Simulation summary

We ran DFT-PBEsol on TiTaRe2Mo2 (space group Imm2) (1 + 1 superlattice) and found that its density of states within about 0.4 eV of the Fermi level is 1.054 states/eV per atom. When MnPtSe2S2 (space group P21/m) (2 + 2 superlattice) is calculated with rev-vdW-DF2, the reflectance at 589 nm is 50.28 %, the refractive index at 589 nm is 3.663, the extinction coefficient at 589 nm is 2.779, the refractive index at 193 nm is 1.604 and the extinction coefficient at 193 nm is 1.366. When PtPdNiGa (space group Pmmm) is calculated with DFT-PBEsol, the lattice constant a is 3.588 Å, the lattice constant b is 3.860 Å, the lattice constant c is 3.873 Å, the density is 13.31 g/cm³, the mean distance to the nearest neighbour is 2.635 Å and the mean distance from Ga to its 12 nearest neighbours is 2.669 Å. We ran DFT (r2SCAN) on FePtMn2Co2Ni2 (space group Amm2) (1 + 1 superlattice) (remark: doubtful: it includes the strain energy of another functional's geometry) and found that its energy of formation is -0.08 eV/atom. We ran hybrid DFT (HSE06) on Zn2In2As2SeS (space group Pm) (2 + 2 superlattice) and found that its energy of formation is -0.56 eV/atom. When VMoNi4 (space group Pmmm) (1 + 1 superlattice) is calculated with HSE12s, the volume is 11.3 Å³/atom. When MgCu2SnSe2S2 (space group P2) (1 + 1 superlattice) is calculated with DFT (r2SCAN), the median energy of the optical transitions is 3.287 eV. We ran SCAN+rVV10 on Ag4PtAu (space group P-3m1) (3 + 3 superlattice) and found that its density of states within about 0.4 eV of the Fermi level is 0.299 states/eV per atom.